Calculated properties

monoclinic ZrO2, Nb(Zr)–Sc(Zr), charge -1, spin 1/2, about C1 symmetry, nucleus: Zr with 7 O at 2.06 to 2.27 Å, 3.32 Å from the atom with the most spin by DD-PBE0 on HSE06 geometries (remark: hardly checked against measurements for such a metal; the isotropic part is numerically unsure by about 3 MHz; the isotropic part lacks core polarization) -> ⁹¹Zr Fermi contact term A_iso -4.42 MHz
ordered Hf0.5Zr0.5O2 in Pc, monoclinic, F(O)–La(Zr), polar orthorhombic phase, Hf and Zr in alternate (001) planes, charge -1, spin 1/2, on the O site with 1 Hf and 2 Zr at a mean 2.11 Å, about C1 symmetry, nucleus: Zr with 7 O at 2.07 to 2.22 Å, 3.3 Å from the atom with the most spin by DD-PBE0 on HSE06 geometries (remark: hardly checked against measurements for such a metal; this charge is never the stable one; much of the isotropic part may be the PAW potential's error; the isotropic part is numerically unsure by about 3 MHz; the orbital term is left out, and may be large; the isotropic part lacks core polarization) -> ⁹¹Zr Fermi contact term A_iso 21.1 MHz
β-Ga2O3, Li(Ga)–Zr(Ga), charge 0, spin 1/2, on the Ga site with 4 O at a mean 1.84 Å and the Ga site with 6 O at a mean 2.00 Å, about C1 symmetry, nucleus: Zr with 6 O at 1.92 to 2.29 Å, part of the defect, 4.48 Å from the atom with the most spin by PBEsol on HSE06 geometries (remark: the isotropic part is numerically unsure by about 3 MHz; the isotropic part lacks core polarization) -> ⁹¹Zr Fermi contact term A_iso -0.36 MHz
ZrSiO4 in I41/amd, tetragonal, F(O)–Va(Zr), charge 0, spin 1/2, about C1 symmetry, nucleus: Zr with 8 O at 1.98 to 2.41 Å, 2.41 Å from the atom with the most spin by PBEsol on HSE06 geometries (remark: this charge is never the stable one; the isotropic part is numerically unsure by about 3 MHz; the isotropic part lacks core polarization) -> ⁹¹Zr Fermi contact term A_iso 5.91 MHz
alpha-quartz SiO2, As(Si)–Zr(Si), charge 0, spin 1/2, about C1 symmetry, nucleus: Zr with 5 O at 1.92 to 2.84 Å, part of the defect, 3.25 Å from the atom with the most spin by PBEsol on HSE06 geometries (remark: this charge is never the stable one; the isotropic part is numerically unsure by about 3 MHz; the isotropic part lacks core polarization) -> ⁹¹Zr Fermi contact term A_iso -2.04 MHz